Computed values

Calculations on trigonal Zr3SSe5 [No. 156] (at 1 GPa) with HSE06+D3(BJ) yield a computed minimum vertical band gap of 1.412 eV.
Calculations on monoclinic MgHg2Cl6 [No. 12] with PET-OMat-S+D3(BJ) (machine-learned potential) (remark: without LO-TO splitting) yield a highest optical phonon frequency at Γ of 284 1/cm.
With optPBE-vdW, we obtain for hexagonal KLiS [No. 187] a bulk modulus K of 28 GPa.
With PBEsol, we obtain for rhombohedral CdZn6S7 [No. 160] an E_form of -0.8 eV/atom.
With HSE06, we obtain for monoclinic Al4NP2As [No. 6] (remark: doubtful) an orientationally averaged effective hole mass (harmonic average) of 0.368 mₑ.
With TASK, we obtain for monoclinic Sr2HfSnO6 [No. 12] (remark: doubtful) an orientationally averaged effective hole mass (harmonic average) of 1.962 mₑ.
Calculations on tetragonal Mn2FeAl3 [No. 123] (applied [001]–[110] shear of +2.25%) with PBEsol+DMFT yield a maximum dynamically screened moment of a d shell in the paramagnetic state of 2.128 μ_B and a largest unscreened (instantaneous) d-shell local moment of 2.667 μ_B.
With PBEsol, we obtain for Lu2Mn3NiSi4 [C222] (remark: without LO-TO splitting) a highest optical phonon frequency at Γ of 461 1/cm.